Simulation summary

At the ωB97M-V//ωB97X-D3(BJ) level, gaseous InMe2Cl (name: chlorodimethylindium) shows a root-mean-square radius of the extra electron's orbital in the relaxed anion of 2.2 Å.